Simulation summary

Crystal; Symmetry; System; Theory; Remark; Surface formation energy [J m-2]
S2Sn(001); Fd-3m, #227; 5.2 Å slab; PBEsol; -; 0.38
CrSi4W(100); C2/m, #12; 3.8 Å slab; r2SCAN; doubtful; 2.51
Cu2LaSi2(100); I4/mmm, #139; 6.2 Å slab; PET-MAD-S 1.6 (machine-learned potential); -; 1.44
Li3InGa; R3m; (11-20) surface, 11.5 Å film; PBE; -; 0.68